Calculated properties

1. hydroxylated α-cristobalite SiO2(101) (single silanols, 4.9 OH/nm²), C atom (in a molecule with no bond to the surface; bonded to 3 H and C; one of 6 alike) of intact adsorbed 2,2,6,6-tetramethyl-3,5-heptanedione (enol), coverage 0.61 × 10¹⁴ cm⁻²: PBEsol ΔSCF on r²SCAN+rVV10 geometries (remark: not checked against measurements) core-level C 1s binding-energy shift (relative to C bonded to 3 H and C in gaseous Hthd, 1.54 Å from its heavy neighbour) -0.20 eV
2. clean (110) surface of molybdenum, C atom (in C4H10Al; bonded to 2 H, C and Al) of reacted AlEt3 (split into C4H10Al (on Mo) and C2H5 (on Mo)), coverage 0.89 × 10¹⁴ cm⁻²: r²SCAN ΔSCF on r²SCAN+rVV10 geometries (remark: not checked against measurements; other products may be lower) core-level C 1s binding-energy shift (relative to C bonded to 2 H, C and Al in gaseous AlEt3, after adding the adsorbate-free surface's work function) -1.16 eV, initial-state part of the C 1s shift (relative to C bonded to 2 H, C and Al in gaseous AlEt3, after adding the adsorbate-free surface's work function) 0.87 eV, final-state (screening) part of the C 1s shift (relative to C bonded to 2 H, C and Al in gaseous AlEt3, after adding the adsorbate-free surface's work function) -2.03 eV